Within r2SCAN+rVV10//rev-vdW-DF2, the reaction Ru(C6H6)(tmm)* → Ru(tmm)* + C6H6* on Ru(0001) precovered with 10.1 H per nm² (1.59 nm² cell, tmm: trimethylenemethane) (remark: the same calculation in rev-vdW-DF2 missed its lab check on clean surfaces' barriers; the search may have missed a lower arrangement of the layer; the clean surface's value is doubtful; DFT didn't follow the whole path) is found to have an energy of the transition state less that on the clean surface, both relative to the gas of 0.12 eV.